Relaxed structures from a DFT study of interstitial O near the interface of Hf0.5Zr0.5O2/SiO2 on Si(001)

They can include metastable forms and reference structures, such as a clean host or a free molecule. Learned potentials proposed many of the starting structures, and made any amorphous part.

A periodic cell (H4Hf17O131Si122Zr16), relaxed in r2SCAN:
290
Lattice="10.8885 0 0 0 10.8885 0 1.0861 -0.355 38.0228" pbc="T T T"
O 2.893 2.689 0.177
O 8.36 8.073 0.233
Si 4.064 3.824 0.283
Si 9.496 9.236 0.252
Si 1.62 1.699 0.412
Si 2.043 7.02 0.352
Si 4.155 9.358 0.434
Si 7.236 6.932 0.498
Si 7.545 1.766 0.552
Si 9.225 3.545 0.608
Si 0.287 8.118 1.539
Si 2.868 0.02 1.624
Si 8.523 -0.012 1.711
Si 5.717 2.751 1.657
Si 3.062 5.434 1.718
Si 8.35 5.347 1.807
Si 5.679 8.158 1.764
Si 0.141 2.728 1.866
Si 4.322 1.341 2.988
Si 9.837 6.757 3.003
Si 1.579 9.489 3.009
Si 1.61 4.12 3.081
Si 4.383 6.762 3.139
Si 7.088 9.536 3.061
Si 9.827 1.253 3.203
Si 6.975 4.061 3.174
Si 5.685 -0.011 4.405
Si 2.984 2.702 4.396
Si 2.962 8.149 4.409
Si 8.461 8.126 4.387
Si 8.402 2.664 4.462
Si 0.266 5.451 4.457
Si 0.308 10.797 4.508
Si 5.693 5.427 4.55
Si 1.664 1.328 5.811
Si 7.044 1.316 5.812
Si 4.311 4.039 5.832
Si 9.793 4.046 5.8
Si 1.623 6.799 5.81
Si 7.115 6.79 5.826
Si 4.345 9.499 5.789
Si 9.796 9.455 5.819
Si 3.015 -0.024 7.194
Si 8.431 -0.049 7.152
Si 0.277 2.683 7.167
Si 5.705 2.687 7.172
Si 2.969 5.428 7.172
Si 8.45 5.398 7.195
Si 0.263 8.114 7.198
Si 5.728 8.148 7.171
Si 9.79 1.312 8.523
Si 7.073 4.023 8.549
Si 1.629 4.062 8.536
Si 4.366 6.76 8.53
Si 1.636 9.48 8.535
Si 7.103 9.495 8.548
Si 4.39 1.335 8.562
Si 9.8 6.757 8.572
Si 11.135 -0.071 9.885
Si 5.781 -0.016 9.916
Si 8.424 2.647 9.921
Si 3.037 2.736 9.889
Si 5.716 5.393 9.911
Si 11.156 5.391 9.927
Si 3.03 8.138 9.903
Si 8.429 8.114 9.938
Si 1.656 1.325 11.129
Si 1.649 6.782 11.247
Si 4.425 9.51 11.243
Si 9.75 4.041 11.263
Si 4.404 4.053 11.342
Si 7.044 6.748 11.294
Si 9.782 9.477 11.317
Si 7.107 1.298 11.376
Si 3.077 0.061 12.499
Si 11.169 2.618 12.482
Si 11.2 8.125 12.637
Si 3.008 5.446 12.669
Si 8.394 5.398 12.671
Si 5.73 8.125 12.713
Si 5.757 2.676 12.762
Si 8.402 10.745 12.786
Si 1.627 3.97 13.816
Si 1.804 9.529 13.806
Si 9.937 1.222 13.926
Si 9.83 6.752 13.963
Si 4.114 7.038 14.025
Si 4.374 1.281 14.069
Si 7.113 4.026 14.15
Si 7.067 9.345 14.266
Si 11.028 5.139 15.132
Si 0.707 0.173 15.251
Si 2.764 2.535 15.254
Si 8.903 2.817 15.264
Si 3.387 8.793 15.438
Si 5.23 10.373 15.373
Si 8.387 7.724 15.545
O 1.7 1.375 15.724
O 9.943 4.019 15.699
O 7.47 6.474 16.041
Si 6.595 5.119 16.245
H 0.926 5.829 16.175
O 8.471 1.991 16.606
O 3.177 3.391 16.568
O 11.259 10.245 16.607
H 5.527 -0.085 16.767
O 2.553 8.714 16.846
O 5.208 5.654 16.903
O 9.13 8.246 16.901
O 7.201 4.04 17.283
Si 1.356 9.494 17.682
Si 8.035 2.813 17.967
O 0.999 4.078 17.958
O 10.072 6.018 17.957
Si 2.573 3.704 18.064
Si 9.879 7.612 18.213
O 11.306 8.381 18.391
Si 4.829 5.765 18.509
O 9.367 3.481 18.596
O 3.388 4.993 18.633
O 2.062 10.574 18.644
Si 10.533 4.616 18.679
O 2.733 2.316 18.875
O 7.236 1.827 18.966
O 4.972 7.297 19.055
O 5.922 4.887 19.314
O 8.935 7.822 19.519
Si 2.054 1.028 19.61
O 11.371 1.372 19.848
O 6.514 10.183 19.86
Si 7.349 0.675 20.188
O 10.793 4.922 20.222
O 8.985 0.457 20.281
Hf 5.817 8.372 20.556
Si 6.358 4.891 20.869
O 2.814 0.735 20.973
Si 10.268 1.128 20.996
O 7.83 4.337 21.138
Si 9.039 8.056 21.136
O 6.318 6.458 21.344
O 6.939 1.259 21.623
O 5.218 4.015 21.624
O 3.367 5.871 21.649
O 10.2 9.001 21.567
O 7.571 8.518 21.73
Zr 9.729 4.555 21.832
O 9.999 2.509 21.866
O 4.287 8.368 21.85
O 9.207 6.645 21.968
O 1.639 7.896 21.963
O 10.859 0.335 22.287
O 2.744 3.274 22.272
Si 3.838 4.448 22.304
Si 3.067 7.322 22.303
O 4.894 -0.09 22.715
Hf 3.182 1.139 22.888
Zr 11.526 9.302 23.056
O 11.275 4.91 23.168
Zr 7.487 6.766 23.268
O 2.47 10.077 23.388
Hf 6.396 1.026 23.533
O 1.489 1.869 23.788
O 4.843 2.271 23.781
O 6.409 5.139 23.798
Hf 10.362 1.614 23.923
O 3.728 4.77 23.923
O 8.813 4.95 23.903
O 8.325 2.097 23.983
O 3.301 7.338 23.969
Zr 4.451 9.337 24.041
O 5.839 7.696 24.073
Hf 1.789 3.874 24.222
O 11.427 7.874 24.579
O 10.548 -0.188 24.74
Zr 10.357 6.074 24.769
O 8.66 7.506 24.782
O 6.274 10.227 24.774
Zr 7.465 3.705 24.992
Hf 4.996 6.048 25
O 3.679 0.517 25.171
O 10.899 3.18 25.286
O 1.328 5.565 25.512
O 6.532 1.731 25.635
O 5.567 4.169 25.911
Hf 2.096 7.417 25.949
Zr 4.527 2.342 25.989
O 2.633 3.103 25.964
O 3.658 8.852 25.969
O 6.649 6.344 26.363
O 3.702 6.149 26.524
O 8.578 9.771 26.55
Zr 6.763 -0.197 26.716
O 9.704 6.05 26.65
Hf 8.234 7.631 26.802
Hf 10.47 10.506 26.773
O 1.4 0.842 26.911
O 7.943 3.779 26.927
O 1.182 9.158 26.856
Zr 2.977 10.515 26.896
O 9.881 1.528 27.071
Hf 0.857 2.779 27.158
O 4.745 0.747 27.442
O 6.444 8.838 27.595
Zr 6.418 4.912 27.874
O 1.8 6.944 28.043
O 9.863 7.946 28.126
O 7.298 1.083 28.235
O 4.912 3.38 28.191
O 10.33 3.963 28.256
Hf 8.81 2.541 28.413
O 2.194 3.81 28.378
Zr 3.205 5.572 28.487
O 7.932 6.17 28.597
Hf 9.862 5.896 28.809
O 5.12 6.358 28.88
O 2.719 9.698 28.898
O 10.553 10.379 28.895
Zr 11.628 8.556 29.007
Zr 5.603 1.765 29.259
O 0.87 1.903 29.429
Hf 5.721 8.309 29.414
O 7.209 3.461 29.451
O 5.368 10.443 29.775
O 3.681 1.479 29.942
Hf 2.335 2.969 30.247
O 11.027 6.951 30.184
O 9.2 1.909 30.324
O 2.929 5.098 30.422
O 7.313 8.19 30.442
Zr 10.835 0.523 30.626
Hf 3.525 10.335 30.555
O 9.485 4.69 30.817
O 4.346 8.431 30.93
O 11.766 9.385 30.942
O 5.79 2.514 31.319
Zr 7.863 3.258 31.447
O 1.934 0.869 31.686
O 1.017 3.721 31.678
Si 10.537 4.519 32.018
Si 7.667 8.433 31.995
O 3.45 3.362 32.159
O 7.056 4.968 32.167
Hf 11.127 7.877 32.179
O 2.356 7.225 32.325
O 9.136 7.892 32.267
O 9.847 0.132 32.364
O 7.424 9.986 32.357
Zr 2.477 5.189 32.509
Si 4.793 2.603 32.6
O 7.765 1.735 32.727
O 11.18 5.831 32.698
O 3.196 9.844 32.757
O 6.478 7.628 32.857
Si 8.369 0.268 32.989
O 4.245 1.13 33.026
O 4.715 5.964 33.038
Hf 4.036 7.962 32.991
Si 2.735 0.482 33.062
O 9.776 3.589 33.152
Si 6.36 5.974 33.184
O 5.413 3.33 33.934
O 11.184 8.706 34.002
O 1.924 0.771 34.404
O 2.417 5.212 34.49
O 8.226 0.064 34.618
O 7.176 5.858 34.603
Si 9.988 3.436 34.797
O 3.402 7.64 34.88
O 11.508 2.878 35.178
O 8.803 2.501 35.35
O 9.632 4.903 35.376
O 9.258 7.462 35.35
Si 10.759 8.13 35.431
Si 1.956 1.945 35.525
O 3.481 2.545 35.452
Si 5.107 2.804 35.453
Si 2.446 6.472 35.499
Si 7.81 1.245 35.632
O 6.2 1.586 35.624
Si 8.484 6.054 35.553
O 11.829 6.986 35.838
O 5.444 3.804 36.712
O 10.811 9.216 36.687
O 1.88 1.253 37.004
O 2.899 5.898 36.968
O 8.166 0.774 37.139
O 7.881 5.98 37.072
H 10.812 3.634 37.315
H 5.904 9.58 37.258
O 4.164 7.866 37.982

A periodic cell (H4Hf17O131Si122Zr16), relaxed in HSE06:
290
Lattice="10.8885 0 0 0 10.8885 0 1.0861 -0.355 38.0228" pbc="T T T"
O 2.83 2.749 0.161
O 8.292 8.142 0.212
Si 4.011 3.868 0.29
Si 9.444 9.286 0.261
Si 1.576 1.745 0.423
Si 1.986 7.074 0.378
Si 4.077 9.416 0.419
Si 7.184 6.993 0.496
Si 7.489 1.821 0.578
Si 9.154 3.598 0.615
Si 0.219 8.168 1.54
Si 2.804 0.076 1.621
Si 8.464 0.041 1.708
Si 5.65 2.803 1.655
Si 3.009 5.485 1.715
Si 5.608 8.217 1.732
Si 0.078 2.784 1.847
Si 8.285 5.409 1.8
Si 4.243 1.407 2.974
Si 9.759 6.822 2.991
Si 1.499 9.557 2.994
Si 7.005 9.602 3.03
Si 1.532 4.186 3.057
Si 4.317 6.831 3.12
Si 9.756 1.32 3.186
Si 6.897 4.132 3.155
Si 8.372 8.2 4.348
Si 5.6 0.054 4.369
Si 8.32 2.734 4.426
Si 2.897 2.77 4.362
Si 0.187 5.517 4.427
Si 2.883 8.216 4.374
Si 0.226 -0.025 4.485
Si 5.615 5.497 4.526
Si 4.251 9.577 5.746
Si 1.571 1.408 5.77
Si 6.945 1.394 5.763
Si 4.214 4.114 5.786
Si 9.7 4.124 5.757
Si 1.536 6.875 5.767
Si 7.025 6.88 5.783
Si 9.697 9.528 5.779
Si 8.321 0.028 7.091
Si 2.914 0.054 7.136
Si 5.599 2.763 7.115
Si 11.068 2.763 7.112
Si 2.874 5.503 7.119
Si 8.362 5.498 7.131
Si 5.623 8.227 7.118
Si 11.056 8.189 7.141
Si 9.672 1.398 8.444
Si 4.269 1.418 8.499
Si 6.957 4.142 8.45
Si 1.522 4.151 8.476
Si 4.253 6.849 8.471
Si 9.711 6.84 8.521
Si 1.526 9.566 8.467
Si 6.986 9.582 8.484
Si 11.007 0.012 9.792
Si 5.646 0.065 9.838
Si 2.913 2.821 9.819
Si 8.313 2.782 9.788
Si 5.61 5.488 9.832
Si 2.897 8.216 9.826
Si 11.064 5.478 9.876
Si 8.327 8.209 9.853
Si 1.503 1.413 11.036
Si 6.968 1.467 11.195
Si 9.647 4.116 11.178
Si 4.267 4.165 11.246
Si 6.957 6.842 11.199
Si 1.538 6.869 11.211
Si 4.296 9.571 11.159
Si 9.654 9.581 11.234
Si 2.893 0.108 12.357
Si 11.019 2.679 12.419
Si 8.277 0.098 12.567
Si 5.624 2.789 12.619
Si 8.3 5.481 12.563
Si 2.929 5.569 12.601
Si 5.626 8.209 12.578
Si 11.047 8.215 12.571
Si 1.498 4.069 13.687
Si 1.623 9.63 13.733
Si 4.177 1.386 13.848
Si 9.746 1.338 13.913
Si 9.718 6.802 13.922
Si 6.832 9.73 13.948
Si 6.982 4.135 14.017
Si 4.25 6.951 14.049
Si 2.56 2.544 15.049
Si 10.912 5.177 15.053
O 7.886 9.185 15.096
Si 0.517 0.187 15.174
Si 8.697 2.975 15.183
Si 3.255 8.811 15.188
Si 4.981 10.515 15.154
Si 5.857 5.787 15.318
O 1.498 1.426 15.591
Si 8.37 7.731 15.604
O 9.8 4.104 15.657
O 7.057 6.799 15.749
H 0.798 5.801 16.147
O 3.072 3.297 16.395
H 5.364 0.045 16.531
O 8.182 2.197 16.524
O 11.212 10.246 16.585
O 5.166 5.396 16.74
O 2.506 8.678 16.67
O 8.992 7.916 17.086
Si 1.314 9.369 17.548
Si 7.913 2.699 18.037
Si 2.656 3.335 17.956
O 6.551 3.567 17.95
O 1.138 3.913 18.113
Si 5.369 4.645 18.147
O 10.187 5.853 18.106
Si 9.912 7.426 18.311
O 11.308 8.234 18.272
O 9.296 3.423 18.52
O 2.746 1.858 18.574
O 3.888 4.167 18.626
Si 10.59 4.41 18.712
O 1.998 10.257 18.712
O 7.504 1.488 19.001
O 5.956 5.575 19.336
Si 2.119 0.749 19.548
O 9.124 7.679 19.725
O 0.625 1.274 19.937
O 6.724 10.063 20.021
Si 7.587 0.536 20.293
O 10.795 4.623 20.29
O 9.185 0.252 20.476
Si 6.404 5.199 20.849
O 2.988 0.581 20.893
Si 10.446 1.02 21.099
O 7.858 4.565 21.123
Si 9.256 7.97 21.312
Hf 6.041 8.791 21.346
O 5.314 4.164 21.491
O 6.393 6.665 21.556
O 7.129 1.196 21.685
O 3.289 5.76 21.735
O 10.399 8.96 21.681
Zr 9.747 4.445 21.882
O 10.06 2.386 21.952
O 4.192 8.232 21.952
O 7.896 8.545 22.088
O 2.886 3.148 22.214
O 9.391 6.574 22.174
O 1.597 7.699 22.211
Si 3.923 4.366 22.254
O 11.113 0.283 22.382
Si 3.06 7.188 22.439
O 5.482 10.241 22.634
Hf 3.164 1.049 22.805
O 11.309 4.778 23.215
Zr 0.745 9.233 23.192
O 2.643 9.972 23.327
Zr 7.608 6.625 23.402
Hf 6.621 0.849 23.578
O 4.917 1.909 23.61
O 1.629 1.825 23.788
O 3.874 4.584 23.912
O 6.49 5.005 23.892
Hf 10.473 1.547 23.997
O 8.879 4.86 24.011
O 8.443 1.971 24.064
O 3.377 7.199 24.109
O 5.908 7.599 24.128
Hf 1.877 3.828 24.247
Zr 4.479 9.197 24.188
O 11.504 7.829 24.737
Zr 10.452 6.025 24.797
O 10.664 10.631 24.804
O 8.748 7.443 24.858
O 6.267 10.16 24.957
O 3.738 0.323 25.148
Zr 7.533 3.608 25.096
Hf 5.062 5.914 25.061
O 11.03 3.056 25.326
O 1.41 5.478 25.518
O 6.595 1.683 25.58
Zr 4.558 2.188 25.777
O 2.732 3.01 25.972
O 5.608 4.015 26.006
Hf 2.177 7.314 26.087
O 3.726 8.767 26.095
O 6.726 6.264 26.395
O 3.784 6.037 26.587
O 8.648 9.749 26.599
O 9.816 5.995 26.676
Zr 6.857 10.635 26.828
O 1.486 0.773 26.938
Hf 8.327 7.574 26.86
O 1.295 9.117 26.95
Hf 10.558 10.437 26.857
O 8.008 3.744 26.993
Zr 3.048 10.467 26.985
O 9.959 1.462 27.136
Hf 0.951 2.71 27.231
O 4.729 0.898 27.416
O 6.544 8.803 27.639
Zr 6.519 4.922 27.969
O 1.922 6.872 28.126
O 9.985 7.915 28.118
O 7.292 1.139 28.25
O 10.41 3.914 28.279
O 2.262 3.76 28.409
Hf 8.897 2.501 28.473
O 4.928 3.67 28.538
Zr 3.379 5.465 28.579
O 8.047 6.168 28.619
Hf 9.98 5.856 28.832
O 5.226 6.403 28.93
O 10.633 10.325 28.944
O 2.79 9.699 28.967
Zr 0.842 8.508 29.066
Zr 5.62 1.884 29.277
O 0.927 1.858 29.447
O 7.312 3.456 29.492
Hf 5.789 8.333 29.471
O 5.421 10.465 29.716
O 3.751 1.5 29.975
O 11.088 6.928 30.206
Hf 2.365 2.954 30.294
O 9.269 1.866 30.358
O 2.912 5.088 30.462
O 7.394 8.212 30.465
Hf 3.629 10.362 30.604
Zr 10.895 0.479 30.671
O 9.56 4.657 30.828
O 4.437 8.478 30.987
O 0.906 9.355 30.979
O 5.854 2.505 31.339
Zr 7.93 3.246 31.496
O 1.98 0.851 31.687
O 1.064 3.682 31.741
Si 10.591 4.498 32.048
Si 7.729 8.413 32.029
O 3.508 3.37 32.157
O 7.089 4.943 32.174
Hf 11.175 7.858 32.231
O 2.413 7.21 32.347
O 9.187 7.852 32.286
O 9.893 0.114 32.384
O 7.485 9.958 32.406
Si 4.837 2.598 32.608
Zr 2.523 5.18 32.561
O 7.818 1.71 32.723
O 11.243 5.81 32.709
O 3.233 9.842 32.782
O 6.527 7.603 32.854
Si 8.42 0.252 33.024
O 4.275 1.118 32.991
Hf 4.076 7.956 33.043
Si 2.765 0.475 33.081
O 4.754 5.963 33.052
O 9.783 3.599 33.166
Si 6.399 5.954 33.191
O 5.433 3.322 33.941
O 11.197 8.72 34.018
O 1.935 0.784 34.395
O 2.447 5.237 34.515
O 8.256 0.077 34.644
O 7.205 5.847 34.602
Si 9.994 3.444 34.822
O 3.43 7.646 34.904
O 11.516 2.886 35.168
O 8.799 2.513 35.341
O 9.273 7.467 35.337
O 3.485 2.539 35.423
O 9.641 4.913 35.382
Si 1.959 1.952 35.53
Si 5.109 2.804 35.467
Si 2.457 6.493 35.533
Si 10.761 8.154 35.452
O 6.202 1.588 35.61
Si 8.498 6.067 35.569
Si 7.812 1.259 35.65
O 11.84 7.014 35.829
O 5.426 3.811 36.709
O 10.796 9.24 36.689
O 1.866 1.266 36.993
O 2.879 5.924 36.995
O 7.868 6.014 37.063
O 8.146 0.816 37.155
H 5.804 9.636 37.23
H 10.716 3.659 37.305
O 4.073 7.935 37.976

A periodic cell (H4Hf17O131Si122Zr16, charge -1, net moment 1 μB), relaxed in HSE06:
290
Lattice="10.8885 0 0 0 10.8885 0 1.0861 -0.355 38.0228" pbc="T T T"
O 2.892 2.675 0.193
O 8.358 8.067 0.247
Si 4.059 3.809 0.306
Si 9.493 9.228 0.272
Si 1.622 1.687 0.436
Si 2.037 7.021 0.368
Si 7.229 6.935 0.515
Si 4.146 9.356 0.465
Si 7.533 1.759 0.583
Si 9.208 3.531 0.647
Si 0.279 8.11 1.557
Si 2.859 0.014 1.653
Si 5.705 2.741 1.683
Si 3.05 5.425 1.725
Si 8.512 10.864 1.727
Si 8.334 5.344 1.826
Si 5.671 8.151 1.782
Si 0.135 2.715 1.882
Si 4.311 1.335 3.012
Si 9.825 6.75 3.018
Si 1.566 9.482 3.029
Si 1.6 4.113 3.094
Si 7.078 9.527 3.079
Si 9.818 1.241 3.215
Si 6.962 4.056 3.192
Si 4.372 6.75 3.15
Si 5.673 -0.021 4.417
Si 2.97 2.697 4.41
Si 2.952 8.139 4.417
Si 8.45 8.118 4.401
Si 8.392 2.655 4.468
Si 0.254 5.442 4.466
Si 0.294 10.788 4.524
Si 5.677 5.419 4.564
Si 1.65 1.322 5.822
Si 7.032 1.308 5.819
Si 4.296 4.031 5.845
Si 9.78 4.037 5.805
Si 1.612 6.791 5.816
Si 7.1 6.783 5.835
Si 9.782 9.445 5.833
Si 4.332 9.49 5.798
Si 8.413 -0.058 7.158
Si 3.001 -0.032 7.196
Si 0.263 2.678 7.172
Si 5.691 2.676 7.175
Si 2.954 5.422 7.179
Si 8.434 5.389 7.195
Si 0.252 8.105 7.202
Si 5.713 8.14 7.177
Si 9.772 1.305 8.523
Si 7.058 4.014 8.549
Si 1.612 4.06 8.542
Si 4.35 6.754 8.536
Si 1.626 9.47 8.537
Si 4.375 1.325 8.564
Si 9.785 6.747 8.568
Si 7.082 9.489 8.555
Si 11.119 -0.079 9.872
Si 5.754 -0.026 9.921
Si 8.406 2.637 9.919
Si 3.025 2.732 9.882
Si 5.703 5.38 9.904
Si 11.135 5.39 9.925
Si 3.014 8.132 9.903
Si 8.415 8.103 9.929
Si 1.644 1.314 11.111
Si 1.639 6.766 11.244
Si 4.383 4.05 11.337
Si 9.738 4.027 11.259
Si 7.035 6.735 11.283
Si 4.422 9.482 11.256
Si 9.767 9.468 11.302
Si 7.088 1.287 11.373
Si 3.054 0.045 12.473
Si 11.158 2.602 12.462
Si 3.015 5.469 12.646
Si 11.19 8.129 12.615
Si 8.375 5.383 12.658
Si 5.714 8.084 12.696
Si 5.737 2.672 12.75
Si 8.389 10.731 12.766
Si 1.631 3.97 13.767
Si 1.761 9.554 13.801
Si 9.907 1.222 13.91
Si 9.816 6.746 13.935
Si 4.352 1.263 14.038
Si 4.248 6.886 14.096
Si 7.102 4.009 14.15
Si 7.055 9.317 14.228
Si 11.012 5.116 15.079
Si 0.677 0.179 15.2
Si 2.74 2.527 15.214
Si 8.877 2.812 15.218
Si 3.353 8.743 15.315
Si 5.192 10.323 15.303
Si 8.375 7.707 15.528
O 1.664 1.389 15.683
O 9.93 4.004 15.656
O 7.476 6.452 16.044
H 0.891 5.789 16.146
Si 6.596 5.099 16.222
O 3.151 3.38 16.54
O 8.479 1.979 16.578
O 11.261 10.254 16.577
H 5.486 -0.142 16.7
O 2.565 8.705 16.777
O 5.227 5.632 16.923
O 9.118 8.224 16.894
O 7.184 4.012 17.274
Si 1.377 9.48 17.605
Si 8.042 2.793 17.929
Si 2.573 3.684 18.037
O 1.005 4.08 17.982
O 10.084 6.018 17.978
Si 9.898 7.614 18.191
O 11.326 8.378 18.341
Si 4.844 5.727 18.511
O 9.36 3.476 18.576
O 3.409 4.947 18.636
O 2.07 10.544 18.608
Si 10.526 4.605 18.672
O 2.724 2.29 18.842
O 7.272 1.792 18.951
O 4.982 7.254 19.081
O 5.932 4.859 19.338
O 8.989 7.834 19.529
Si 2.056 0.994 19.56
O 11.379 1.332 19.84
O 6.528 10.153 19.861
Si 7.366 0.646 20.167
O 10.753 4.884 20.23
O 8.997 0.422 20.3
Hf 5.816 8.346 20.552
O 2.822 0.723 20.93
Si 6.351 4.87 20.889
Si 10.284 1.101 20.991
Si 9.043 8.023 21.145
O 7.812 4.313 21.193
O 6.309 6.431 21.376
O 6.946 1.224 21.608
O 5.208 4.006 21.649
O 3.359 5.868 21.684
O 7.568 8.473 21.724
O 10.175 8.959 21.662
Zr 9.714 4.527 21.832
O 10.011 2.479 21.865
O 4.296 8.355 21.867
O 9.189 6.606 21.969
O 1.644 7.891 21.997
O 10.88 0.312 22.284
O 2.733 3.278 22.282
Si 3.83 4.444 22.321
Si 3.075 7.324 22.326
O 4.895 -0.106 22.726
Hf 3.165 1.103 22.837
Zr 11.532 9.292 23.079
O 11.242 4.886 23.182
Zr 7.479 6.736 23.27
O 2.483 10.064 23.374
Hf 6.409 1.01 23.509
O 1.498 1.86 23.775
O 4.825 2.239 23.753
O 6.411 5.117 23.846
Hf 10.374 1.604 23.91
O 3.731 4.75 23.946
O 8.804 4.954 23.931
O 8.336 2.106 23.99
O 3.313 7.34 23.991
O 5.844 7.677 24.087
Zr 4.455 9.332 24.057
Hf 1.774 3.867 24.224
O 11.425 7.88 24.603
O 10.559 -0.188 24.748
Zr 10.357 6.087 24.756
O 8.653 7.501 24.773
O 6.275 10.234 24.782
Zr 7.471 3.7 25.021
Hf 5.003 6.035 25.025
O 3.685 0.479 25.162
O 10.914 3.143 25.293
O 1.314 5.569 25.498
O 6.531 1.741 25.595
Zr 4.502 2.324 25.852
O 2.632 3.092 25.965
O 5.562 4.144 25.974
Hf 2.105 7.411 25.976
O 3.656 8.866 25.98
O 6.646 6.359 26.388
O 3.699 6.148 26.534
O 8.575 9.804 26.549
O 9.704 6.063 26.634
Zr 6.783 -0.162 26.711
Hf 8.242 7.645 26.788
Hf 10.488 10.504 26.783
O 1.408 0.836 26.913
O 7.935 3.797 26.945
O 1.21 9.17 26.872
Zr 2.989 10.532 26.907
O 9.891 1.521 27.103
Hf 0.862 2.775 27.173
O 4.702 0.887 27.42
O 6.447 8.896 27.584
Zr 6.438 4.956 27.914
O 1.838 6.946 28.058
O 9.905 7.967 28.08
O 7.248 1.147 28.216
O 10.326 3.973 28.251
Hf 8.812 2.552 28.421
O 4.871 3.616 28.419
O 2.174 3.838 28.379
Zr 3.267 5.555 28.504
O 7.963 6.208 28.599
Hf 9.891 5.921 28.779
O 5.138 6.436 28.882
O 2.738 9.726 28.902
O 10.581 10.377 28.9
Zr 11.66 8.562 29.002
Zr 5.57 1.865 29.245
O 0.883 1.915 29.442
Hf 5.729 8.38 29.413
O 7.236 3.487 29.466
O 5.356 10.5 29.738
O 3.687 1.524 29.955
Hf 2.339 3.01 30.245
O 11.022 6.98 30.166
O 9.207 1.901 30.315
O 2.896 5.141 30.42
O 7.325 8.259 30.434
Zr 10.847 0.529 30.617
Hf 3.537 10.378 30.561
O 9.509 4.669 30.847
O 4.376 8.495 30.948
O 0.893 9.394 30.93
O 5.818 2.513 31.329
Zr 7.883 3.267 31.45
O 1.935 0.872 31.687
O 1.049 3.732 31.708
Si 10.565 4.521 32.044
Si 7.689 8.461 31.988
O 3.492 3.416 32.129
O 7.071 4.962 32.184
O 9.155 7.915 32.241
Hf 11.142 7.895 32.177
O 9.867 0.139 32.347
O 2.382 7.245 32.326
O 7.447 10.004 32.383
Zr 2.497 5.217 32.512
Si 4.805 2.626 32.596
O 7.812 1.756 32.723
O 11.212 5.851 32.68
O 6.513 7.637 32.841
O 3.209 9.869 32.769
Si 8.401 0.287 32.995
O 4.23 1.162 33.009
O 4.744 5.997 33.039
Hf 4.055 7.987 32.998
Si 2.732 0.499 33.067
O 9.823 3.607 33.193
Si 6.387 5.99 33.184
O 5.41 3.332 33.944
O 11.176 8.712 34.004
O 1.923 0.792 34.405
O 2.443 5.246 34.481
O 8.265 0.09 34.621
O 7.197 5.88 34.604
Si 10.015 3.449 34.836
O 3.426 7.663 34.883
O 11.532 2.891 35.221
O 8.829 2.51 35.369
O 9.638 4.912 35.407
O 9.274 7.464 35.357
Si 10.768 8.139 35.44
O 3.496 2.532 35.462
Si 5.119 2.796 35.465
Si 2.47 6.496 35.502
Si 7.835 1.257 35.646
O 6.225 1.59 35.609
Si 1.971 1.943 35.551
Si 8.493 6.066 35.573
O 11.851 7.005 35.824
O 5.45 3.78 36.732
O 10.815 9.207 36.705
O 1.899 1.235 37.014
O 2.908 5.92 36.968
O 7.876 5.998 37.079
O 8.169 0.79 37.152
H 10.778 3.606 37.344
H 5.889 9.579 37.286
O 4.153 7.871 38.01
